First-principles data

## orthorhombic La2Au (#62)
r²SCAN results
G: 14.5 GPa
tensile modulus: 39.3 GPa
Poisson's ratio (μ): 0.36
calculated density: 8.58 g/cm^3
incompressibility K: 45.2 GPa
AU: 0.51

## tetragonal Y2Ni2In (#127)
r²SCAN results
G: 38.4 GPa
tensile modulus: 101 GPa
Poisson's ratio (μ): 0.31
calculated density: 6.85 g/cm^3
incompressibility K: 87.3 GPa
AU: 0.47